Crystal, Case, Method, Remark, "In 3d BE shift due to initial-state effects, relative to the perfect lattice [eV]"
CuAu-type InGaAs2, "V_{In}-V_{As}, In and Ga in alternate (001) planes (the real alloy is mostly random), charge 0, atom: In with 3 As at 2.57 to 2.60 Å, 3.1 Å from the defect", r2SCAN ΔSCF, "such values missed their lab check, which had only other elements; one k-point can split like atoms by about 0.3 eV", 0.64